Crystal	Case	Theory	Remark	Result
second intermediate in the aqueous cleavage of the Si-Si bond of SiH(SiH3)2-SiH3 (a cluster model of silicon) by F⁻ with NH4⁺	3 further explicit waters, etchant at 1 mol/L, its parts already together, associative path; at this point: with the bond broken and a new group on the center	B3LYP-D4/C-PCM	-	r(Si–Si_leaving) 4.437 angstrom
the third transition state in the aqueous cleavage of the Si-Si bond of SiH2(OH)-SiH(SiH3)2 (a cluster model of silicon) by HF2⁻	3 further explicit waters, etchant at 1 mol/L, associative path; at this point: H transfer	B3LYP-D4/C-PCM	-	r(Si–Si_leaving) 4.176 angstrom; imaginary-mode frequency ν_i (magnitude) 816 cm⁻¹
first intermediate in the aqueous cleavage of the Si-Si bond of SiHF-Si on an edge of a ten-atom cage cut from silicon and capped with H, as on a (100) face (a cluster model of silicon) by water	3 further explicit waters, in pure water, associative path; at this point: adduct	B3LYP-D4/C-PCM	-	r(Si–Si_leaving) 2.358 angstrom; new Si–O bond length 1.740 angstrom; ∠(new bond, bond to LG) 121 °
second transition state in the aqueous cleavage of the Si-Si bond of SiH2(OH)-Si(SiH3)2GeH3 (a cluster model of SiGe) by F⁻	3 further explicit waters, etchant at 1 mol/L, associative path; at this point: Si-Si breaks	B3LYP-D4/C-PCM	the vibrations don't confirm a saddle	r(Si–Si_leaving) 2.628 angstrom
the first transition state in the aqueous cleavage of the Si-Si bond of Si(SiH3)F2-SiH3 (a cluster model of silicon) by HF2⁻ with NH4⁺	3 further explicit waters, etchant at 1 mol/L, its parts already together, associative path; at this point: Si-F forms	B3LYP-D4/C-PCM	-	r(Si–Si_leaving) 2.341 angstrom; imaginary-mode frequency ν_i (magnitude) 44 cm⁻¹; d(Si–F) of the forming bond 2.217 angstrom; angle between the forming bond and the leaving-group bond 77 °
second transition state in the aqueous cleavage of the Si-Si bond of Si(SiH3)(OH)2-SiH3 (a cluster model of silicon) by water (helped by H3PO4)	3 further explicit waters, etchant at 1 mol/L, direct path with no adduct; at this point: 3 H transfers	B3LYP-D4/C-PCM	-	r(Si–Si_leaving) 4.098 angstrom; imaginary-mode frequency ν_i (magnitude) 1022 cm⁻¹
the second transition state in the aqueous cleavage of the Si-Si bond of Si(OH)3-SiH3 (a cluster model of silicon) by OH⁻	3 further explicit waters, etchant at 1 mol/L, associative path; at this point: Si-Si breaks	B3LYP-D4/C-PCM	-	r(Si–Si_leaving) 2.979 angstrom; imaginary-mode frequency ν_i (magnitude) 148 cm⁻¹
the second transition state in the aqueous cleavage of the Si-Si bond of Si(SiH3)(OH)2-SiH3 (a cluster model of silicon) by HF with H3O⁺	3 further explicit waters, etchant at 1 mol/L, its parts already together, associative path; at this point: Si-Si breaks and 2 H transfers	B3LYP-D4/C-PCM	-	r(Si–Si_leaving) 3.511 angstrom; imaginary-mode frequency ν_i (magnitude) 62 cm⁻¹
first transition state in the aqueous cleavage of the Si-Si bond of Si(OH)3-SiH3 (a cluster model of silicon) by HF with acetic acid	3 further explicit waters, etchant at 1 mol/L, its parts already together, associative path; at this point: Si-F forms	B3LYP-D4/C-PCM	-	r(Si–Si_leaving) 2.330 angstrom; imaginary-mode frequency ν_i (magnitude) 118 cm⁻¹; d(Si–F) of the forming bond 2.323 angstrom; angle between the forming bond and the leaving-group bond 75 °
gas-phase reaction Ru(C6H6) + Si(OH)3(Si(OH)3) → Ru(Si(OH)3)2(C6H6)	second reactant: a molecular model of an oxygen vacancy, which is an Si-Si bond; surface modeled: silica	ωB97X-D3(BJ)	-	second-reactant Si-Si bond length for the bond that reacts 2.32 angstrom; Mayer bond order (MBO) of the second reactant's reacting Si–Si bond 0.88; Hirshfeld atomic charge of Si at the reaction center in reactant 2 0.42 e
intermediate in the aqueous oxidation of the Si-Si bond of SiH2(OH)-SiH2SiH3 (a cluster model of silicon) by H2O2	3 further explicit waters, etchant at 1 mol/L, multistep oxidation; at this point: adduct	B3LYP-D4/C-PCM	-	r(Si–Si_leaving) 2.364 angstrom
first intermediate in the aqueous oxidation of the Si-Si bond of Si(OH)3-SiH3 (a cluster model of silicon) by H2O2	2 further explicit waters, etchant at 1 mol/L, multistep oxidation; at this point: adduct	B3LYP-D4/C-PCM	-	r(Si–Si_leaving) 2.374 angstrom